Computed values

Compound; Case; Method; Remark; Result
a-In–Ga–Zn–O with cation ratio In:Ga:Zn = 3:1:2; "O atom (bonded to 1 In, 1 Ga and 2 Zn; 2.85 Å from the defect) at an O vacancy (charge +2; the missing O was bonded to 1 In, 1 Ga and 2 Zn; nearest metals Zn at 2.0 Å, Zn at 2.3 Å, In at 2.6 Å, Ga at 2.6 Å and In at 3.3 Å)"; r2SCAN; "such values missed their lab check; a learned potential made the glass"; "¹⁷O NMR quadrupolar coupling parameter C_Q -2.94 MHz; quadrupolar asymmetry 0.27"
amorphous Ga-Zn oxide (Ga:Zn = 1:1); O atom (bonded to 2 Ga and 2 Zn at 1.84 to 2.46 Å), defect-free, quenched sample 1; r2SCAN; "such values missed their lab check; a learned potential made the glass; the sign means little, as η is near 1"; "¹⁷O NMR quadrupolar coupling parameter C_Q 2.09 MHz; quadrupolar asymmetry 0.98"
In-Ga-O in the amorphous phase (In:Ga at. ratio 3:1); O atom (bonded to 3 In and 1 Ga at 1.86 to 2.26 Å), quenched structure 2, no defects; HSE06 on r2SCAN geometries; "such values missed their lab check; a learned potential made the glass"; ¹⁷O NMR quadrupolar coupling parameter C_Q -2.36 MHz
a-InGaZnO₄ (cooling rate 3 K/ps); O atom (bonded to 2 In and 1 Zn at 2.00 to 2.20 Å), quenched structure 4, no defects; LAK on r2SCAN geometries; "such values missed their lab check; a learned potential made the glass"; ¹⁷O NMR quadrupolar coupling parameter C_Q 5.62 MHz